DFT results

BaV13O18 [R-3], (3-1-21) surface; r²SCAN; valence band maximum below the vacuum level: 3.2 eV
TiTcO4 [Cmmm]; r²SCAN; ρ: 5.40 g/cm^3; energy relative to the most stable decomposition products: 12 meV atom⁻¹; atomization energy per atom: 6.20 eV atom⁻¹
AlAsIn2P2 [No. 4]; r²SCAN+rVV10; ΔEf: -0.5 eV atom⁻¹
AgBi2Te4 [P3m1]; r²SCAN+rVV10; ρ: 7.82 g/cm^3; energy relative to the most stable decomposition products: 17 meV atom⁻¹; atomization energy per atom: 2.80 eV atom⁻¹; electronic density of states at the Fermi level N(EF): 0.18 per eV per atom
K2O [P63/mmc]; DD-RSH-CAM; calculated electronic band gap: 5.3 eV
bismuth chromium oxide BiCrO4 [No. 109]; r²SCAN+U; calculated electronic band gap: 0.1 eV
GeO4Pd [No. 14]; r²SCAN; ΔEf: -1.1 eV atom⁻¹
yttrium nickel hafnium nitride YNiHfN3 [No. 70]; r²SCAN; mean atomic volume: 11 Å3/atom
NaCu2ScF8 [P4/mcc]; r²SCAN+DMFT at 600 K, paramagnetic; largest instantaneous local magnetic moment along one axis from DMFT: 0.97 Bohr magnetons; maximum persistent local moment μ_loc (one Cartesian component, paramagnetic DMFT): 0.94 Bohr magnetons
Sc4Pt4BiSb3 [P-43m]; the RPA on the bulk modulus (on r²SCAN's orbitals); B0 (RPA): 125 GPa
Ba2CrMn2O2P2 [No. 119]; r²SCAN; ρ: 5.34 g/cm^3; energy relative to the most stable decomposition products: 83 meV atom⁻¹; atomization energy per atom: 4.56 eV atom⁻¹; electronic density of states at the Fermi level N(EF): 0.18 per eV per atom
WO2I2 [I4/m], (100) surface; r²SCAN+D4; surface energy per unit area: 0.1 J m-2